VAu8 [I4/mmm, No. 139] by MACE-MPA-0 (machine-learned potential) (remark: not the ground state) → B0 131 GPa
Au5Ag4In3 [Cm], neutral Au-on-Ag antisite (next to 3 Ag, 6 Au and 3 In), 36-atom cell by r²SCAN → average nearest-neighbor outward relaxation at the defect site 0.006 Å, max. displacement of host atoms 0.075 Å